Computed values

crystal & method & closest Os-P separation between the central atom and its ligands [Å] & d_max(Os-P), center to ligand [Å] & IAO net atomic charge on the central osmium atom [e] & q(Os) of the central atom from Bader analysis [e] \\
\hline
gaseous Os(PF3)4 & PBE0-D3(BJ) & 2.181 & 2.237 & -0.41 & -0.04 \\